| formula | space group | method | remark | net spin moment [μB/atom] |
|---|---|---|---|---|
| Tb2Ir2Hg | C2/c | r2SCAN | 4f moments left out | 0.0 |
| Li4Pd2Sn | R-3m | r2SCAN+rVV10 | - | 0.0 |
| AgCuSnTe3 | P2_1/m | r2SCAN+rVV10 | - | 0.0 |
| RbKMn2Ga4(PO4)6·4H2O | C2 | r2SCAN+U | the magnetic order is undecided | 0.2 |
| AgZn2AlO4 | I-42m | r2SCAN | - | 0.0 |
| Y6Ir5 | I4/mmm | r2SCAN | - | 0.0 |
| BaBAsO5 | P3121 | r2SCAN+rVV10 | - | 0.0 |
| gamma-silicon nitride | Fd-3m | HSE06 | - | 0.0 |